compound & space group & system & method & result \\
\hline
GaTaO4 & No. 141 & - & MACE-MPA-0 (machine-learned potential) & lowest optical phonon at the zone centre (negative if imaginary) 130.8 cm⁻¹ \\
P2Te3 & Pnma & -3% biaxial strain in the (100) plane & PBE+D3(BJ) & longest distance from Te to its first shell of neighbours 2.996 Å; strain normal to the (100) plane 2.540 % \\